Simulation summary

When a NbRhSb(110) slab (space group F-43m, No. 216) (10.9 Å thick film) is calculated with DFT (r2SCAN), the spin polarisation near the Fermi level is 51.42 %.

We ran DFT (LDA) on the (10-10) surface of MgIn2 (space group P-62m) (19.4 Å film) (remark: doubtful: it includes the strain energy of another functional's geometry) and found that its surface energy is 0.7 J/m2.

When a Si atom occupying a Ga lattice site (SiGa) in NaGaTe₂ (space group I-42d, No. 122) (site fraction 1/8) is calculated with DFT (PBEsol) (remark: doubtful: the moment doesn't fit the electron count, so bands are partly filled on this k-mesh), the net spin moment of the cell is 0.704 μB and the largest spin moment on one atom is 0.110 μB.

When a Mg₂Zn₃Ga₄(110) slab (space group Fmmm, No. 69) (4.4 Å thick film) is calculated with HISS (remark: doubtful: it includes the strain energy of another functional's geometry), the surface energy is 0.7 J/m2.

When Ru₂CoNi (space group R-3m, No. 166) is calculated with PBEsol+DMFT, the largest lasting moment of a d shell in the paramagnet is 0.504 μB, the largest instantaneous moment of a d shell is 1.602 μB and the mass enhancement of the quasiparticles is 1.585.

We ran DFT (PBEsol) on a P atom occupying a Zn lattice site (PZn) in cubic ZnTe (site fraction 1/16) (remark: doubtful: the cell's symmetry or starting geometry may have kept it from a lower structure) and found that its calculated widest gap near the Fermi level is 0.798 eV and its calculated gap between filled and empty levels is 0.000 eV. Experimentally, undoped ZnTe (sphalerite, F-43m) has a band gap of 2.2 eV.

When a (001) slab of Y₃Cu₂Zn₄ (~8 Å thick, indexed on the ordered crystal's axes, outermost Y replaced by Lu) is calculated with DFT (r2SCAN), the calculated band gap is 0.0 eV.

We ran PET-OMAD-S (machine-learned potential) on BaAg5Zn2 (space group Immm) and found that its lowest optical phonon at the zone centre (negative if imaginary) is 51.20 cm⁻¹.

When Bi substituting for Sn in NbMoSn4 (space group I4/mcm) (1 in 16) is calculated with DFT (r2SCAN), the substitution energy is 0.3 eV.

We ran optB88-vdW on Fe substituting for Cu in LaScCu4 (space group Cmmm) (1 in 16) and found that its density of states within about 0.4 eV of the Fermi level is 0.787 states/eV per atom, its spin polarisation near the Fermi level is -13.57 %, its net spin moment of the cell is 1.531 μB and its largest spin moment on one atom is 2.148 μB.

When an In atom occupying a Mo lattice site (InMo) in beta-MoB₂ (12.5% In doping) is calculated with DFT (r2SCAN), the density of states within about 0.4 eV of the Fermi level is 0.224 states/eV per atom.

When a Zn atom occupying an Au lattice site (ZnAu) (3-fold site) in Sr₂Au₆Ge₃ (space group P31m, No. 157) (site fraction 1/18) is calculated with DFT (PBEsol), the density of states within about 0.4 eV of the Fermi level is 0.378 states/eV per atom.

When the (100) surface of Ti2RuCoSi2 (space group Pmn21) (5.7 Å film) is calculated with PET-OMat-S (machine-learned potential), the surface energy is 2.3 J/m2.

When Cl substituting for S in Pb3SSe2 (space group C2/c) (1 in 6) is calculated with hybrid DFT (HSE06), the calculated gap between filled and empty levels is 0.000 eV.

When SrCaNI (space group R-3m, No. 166) is calculated with DFT (PBEsol), the shear modulus (Hill average) is 30.83 GPa, the Young's modulus (Hill average) is 76.94 GPa, the elastic constant C11 is 99.99 GPa, the elastic constant C12 is 34.48 GPa and the elastic constant C13 is 24.53 GPa.

We ran DFT (PBEsol) on Li₄Al₂Ga₂Te₅Se₃ (space group P1, No. 1) and found that its hole mass (harmonic mean over directions) is 0.420 m_e and its energy of mixing from Li2AlGaTe4 and Li2AlGaSe4 in the Pc structure is 3.598 meV/atom.